First-principles data

DFT-PBE predicts that As_Si in Pd1 Pt3 Si2 (#21) (with 12.5% arsenic) has a density of states within about 0.4 eV of the Fermi energy of 0.319 states/eV per atom.